DFT results

| formula | symmetry | theory | result |
|---|---|---|---|
| Mg2Ni5CuB | I4mm | DFT-r2SCAN | mean atomic volume 11.3 Å³/atom |
| LiTl2VBr6 | No. 12 | r²SCAN+rVV10 | magnetic moment per atom 0.00 μB/atom |
| K2ICl | P4/mmm | DFT-HSE06 | calculated energy gap 4.18 eV |
| CsWOF5 | No. 1 | HSE06+D3 | calculated energy gap 6.14 eV |